Calculated properties

r²SCAN+D3(BJ) run on Na2CdSiSeS3 (space group Cm) (remark: doubtful: it includes the strain energy of another functional's geometry) finished: ΔH_mix relative to Na2CdSiSe4 (I-42m) and Na2CdSiS4 (I-42m) = 2.578 meV atom⁻¹